Computed values

## Al2Co2Ti (I4mm)
MACE-MPA-0 (machine-learned potential) results
E_f: -0.49 eV/atom